First-principles data

- am-InGaZnO4, In atom (bonded to 5 O and 1 H; to 6 O without the defect; 2.18 Å from the defect) at an O vacancy holding one H (charge +1; as H on metal; the missing O was bonded to 3 In and 1 Ga; nearest metals In at 2.1 Å, In at 2.2 Å, Ga at 2.3 Å, In at 2.3 Å and Ga at 3.3 Å): r2SCAN (remark: such values missed their lab check, which had only other elements; a learned potential made the glass) quadrupole coupling C_Q of ¹¹⁵In -115 MHz, field-gradient asymmetry η 0.50
- a-In-Ga-O (cation ratio In:Ga = 3:1), In atom (bonded to 6 O at 2.06 to 2.25 Å), defect-free quenched configuration #1: HSE06 on r2SCAN geometries (remark: such values missed their lab check, which had only other elements; a learned potential made the glass; the sign means little, as η is near 1) quadrupole coupling C_Q of ¹¹⁵In 181 MHz
- amorphous phase of In-Ga-Zn-O with 2:1:1 cation stoichiometry, In atom (bonded to 6 O; to 5 O without the defect; 2.83 Å from the defect) at interstitial H (charge -1; as a hydroxyl; nearest metals Zn at 2.5 Å, Ga at 2.8 Å, In at 2.8 Å, In at 3.0 Å and In at 3.0 Å): LAK on r2SCAN geometries (remark: such values missed their lab check, which had only other elements; a learned potential made the glass; it may ionize in a larger cell; metals trap two of the electrons, and in HSE06 such forms are almost never as stable as charge +1) quadrupole coupling C_Q of ¹¹⁵In -124 MHz
- amorphous phase of In-Ga-Zn-O with 10:1:1 cation stoichiometry, In atom (neighbours O at 2.06, 2.06, 2.06, 2.10 and 2.40 Å; nearest metal In at 3.17 Å; 2.39 Å from the defect) at an O vacancy (charge +2; the missing O was bonded to 3 In; nearest metals In at 1.7 Å, In at 2.3 Å, In at 2.4 Å, In at 3.1 Å and In at 3.3 Å): HSE06 on r2SCAN geometries (remark: such values missed their lab check, which had only other elements; a learned potential made the glass; includes a lasting rearrangement of the glass) quadrupole coupling C_Q of ¹¹⁵In -140 MHz, field-gradient asymmetry η 0.62
- amorphous phase of In-Ga-Zn-O with 3:1:2 cation stoichiometry, In atom (bonded to 4 O; 2.67 Å from the defect) at interstitial H (charge -1; as a hydroxyl; nearest metals Zn at 2.4 Å, Zn at 2.4 Å, Zn at 2.6 Å, In at 2.6 Å and In at 2.7 Å): r2SCAN (remark: such values missed their lab check, which had only other elements; a learned potential made the glass; it may ionize in a larger cell; metals trap two of the electrons, and in HSE06 such forms are almost never as stable as charge +1) quadrupole coupling C_Q of ¹¹⁵In -285 MHz, field-gradient asymmetry η 0.87
- a-In-Ga-O (cation ratio In:Ga = 2:1), In atom (bonded to 6 O; 2.75 Å from the defect) at interstitial H (charge +1; as a hydroxyl; nearest metals In at 2.5 Å, In at 2.6 Å, Ga at 2.6 Å, In at 2.6 Å and In at 2.7 Å): HSE06 on r2SCAN geometries (remark: such values missed their lab check, which had only other elements; a learned potential made the glass) quadrupole coupling C_Q of ¹¹⁵In -57 MHz
- amorphous In2O3, In atom (bonded to 5 O; to 6 O without the defect; 3.18 Å from the defect) at an O vacancy holding two H (charge 0; as two H on metals; the missing O was bonded to 4 In; nearest metals In at 2.1 Å, In at 2.4 Å, In at 2.7 Å, In at 2.8 Å and In at 3.5 Å): HSE06 on r2SCAN geometries (remark: such values missed their lab check, which had only other elements; a learned potential made the glass; includes a lasting rearrangement of the glass) quadrupole coupling C_Q of ¹¹⁵In 188 MHz